Calculated properties

At the TASK on r²SCAN geometries level, Sb-doped 4H-SiC (P6₃mc, 1.56% of Si sites substituted, 7.6×10²⁰ cm⁻³) (neutral dopants periodically arranged on hexagonal sites (4 C neighbors, symmetry 3m), undoped lattice constants from r2SCAN, SOC omitted) (remark: not checked against measurements; another form is close in energy, and other methods may prefer it) shows a band velocity relative to the undoped band's (corrected for the array's band folding, at the Fermi surface) of 0.98, a spectral weight kept by the unfolded band (at the Fermi surface) of 98 %, a share of the band on Sb (at the Fermi surface) of 7.2 % and a share of the band on the replaced atom before doping (at the Fermi surface) of 1.1 %.